DFT results

When Lu$_{2}$Pt$_{2}$Al (Immm, #71) is calculated with HISS, the V/N is 19.9 Å³ per atom.
When KC$_{2}$O$_{2}$ (C2/m, #12) is calculated with PBEsol, the conduction-band effective mass is 3.94 m_e.
We ran HISS on WRh$_{2}$Cu (I4/mmm, #139) and found that its density of states within about 0.2 eV of the Fermi energy is 0.326 states/eV per atom and its Fermi velocity averaged over the Fermi surface is 7.292 10⁵ m/s.
We ran optB86b-vdW on Ag$_{2}$CdSnSe$_{4}$ (I$\bar{4}$2m, #121) and found that its formation energy per atom is -0.27 eV atom⁻¹. Measurements on Ag2CdSnSe4 (orthorhombic, Cmc21) find a formation enthalpy of -300.8 kJ/mol (298 K, EMF).
When Zr$_{3}$Ti$_{3}$Ge$_{2}$As (P$\bar{6}$2m, #189) (+2% equibiaxial strain in (0001), other strain components zero) is calculated with r2SCAN, the mean NN distance is 2.725 Å, the shortest Ge–neighbor distance in the first coordination shell is 2.748 Å and the longest Ge bond length in the first coordination shell is 2.883 Å.
When γ′-Pt$_{3}$Al (uniaxially strained by -1.5% along [111]) is calculated with PBEsol, the V/N is 14.4 Å³ per atom.
When La$_{2}$NiCu (Amm2, #38) is calculated with HSE06, the B$_{0}$ is 46 GPa.
When Cs$_{3}$Rb$_{2}$AuSb$_{2}$ (R$\bar{3}$m, #166) is calculated with rev-vdW-DF2, the hole eff. mass (directional harmonic avg.) is 0.924 m_e.